Ta2AlC (space group P63/mmc), interstitial N, under 1 bar each of NH3 and H2, if no compound forms
functional: RPBE on rescaled r2SCAN geometries
remark: not checked against measurements; beyond the dilute limit, so only a formal value
log₁₀ solubility of N (N/host atomic ratio) at 100 °C: 6.2
log₁₀ solubility of N (N/host atomic ratio) at 400 °C: 3.7
log₁₀ solubility of N (N/host atomic ratio) at 800 °C: 2.7